crystal; system; theory; remark; result
α-quartz SiO2(0001) with 9.7 geminal silanols per nm², 6.3 per nm² of which had OH swapped for Cl; recoil ejection of SiCl2 from the surface, single trajectory, 27.9 eV kick to the whole SiCl2 group along the outward normal (2 Si-O surface bonds, Si 3.86 Å below the topmost atom), 1.44 nm² cell at 0 K, fragment taken as the kicked atoms with the ligands they carried, less any lost on the way; r2SCAN molecular dynamics; -; "backward pull on the departing fragment at 66.77 fs 4.15 eV/Å; backward pull on the departing fragment at 80.27 fs -4.72 eV/Å"
fluorine-modified monoclinic HfO2(-111) (formerly bare, O substituted by 2 F, 0.8 per nm²); recoil ejection of HfF from the surface, collective outward surface-normal recoil of 19.28 eV on HfF with its co-shared ligands, 5 Hf-O, 1 Hf-F and 1 F-Hf substrate bonds, Hf 1.23 Å below the highest atom, 1.31 nm² cell, 0 K, one trajectory, ejecta = kicked atoms and ligands that came along, less those that separated; r2SCAN molecular dynamics; may be off, as the trajectory didn't conserve energy well; "backward pull on the departing fragment at 146.69 fs -0.43 eV/Å; backward pull on the departing fragment at 186.24 fs 0.82 eV/Å; backward pull on the departing fragment at 226.66 fs 1.65 eV/Å; backward pull on the departing fragment at 275.3 fs 1.69 eV/Å; backward pull on the departing fragment at 327.47 fs 3.12 eV/Å"